* Os3Mg/Al2O3: DFT-r2SCAN (remark: a learned potential made the glass; this method failed a lab check: effective work function on HfO₂) Φm,eff 3.507 eV
* Ir(111) [Fm-3m]/Al4C3(0001) [R-3m] interface: r2SCAN+rVV10 (remark: this method failed a lab check: work of separation) work of interfacial separation 2.17 J m⁻²
* NdCuS2(001) [P21/c]/LuVO4(100) [I41/amd] interface: r2SCAN+rVV10 work of interfacial separation 0.74 J m⁻², d_min (film–substrate) 2.03 Å, interface dipole 0.48 eV
* Pm-3m RuAl(110) on Fdd2 Ag2O3(010): r2SCAN+rVV10 with HSE06 band edges (remark: this method failed a lab check: a barrier's change between two metals on one substrate) φBn 0.26 eV, φBp 1.44 eV